Simulation summary

r²SCAN run on Al7InN8 (Cm), Pd_Al defect, ordered-alloy cell, site 2a, N coordination number 4, mean interatomic distance to these N atoms 1.91 Å finished: distance between Pd and its nearest neighbor N in the +2 charge state = 2.00 Å, displacement of Pd from the lattice site in charge state +2 = 0.01 Å, distance between Pd and its nearest neighbor N in the +1 charge state = 2.02 Å, displacement of Pd from the lattice site in charge state +1 = 0.02 Å, distance between Pd and its nearest neighbor N in the 0 charge state = 2.12 Å, displacement of Pd from the lattice site in charge state 0 = 0.04 Å
r²SCAN run on Si2CN4 (Aea2), Pd_i defect finished: distance between Pd and its nearest neighbor N in the +2 charge state = 2.09 Å, distance between Pd and its nearest neighbor N in the +1 charge state = 2.19 Å, distance between Pd and its nearest neighbor C in the 0 charge state = 2.07 Å, distance between Pd and its nearest neighbor C in the -1 charge state = 2.11 Å, distance between Pd and its nearest neighbor C in the -2 charge state = 2.05 Å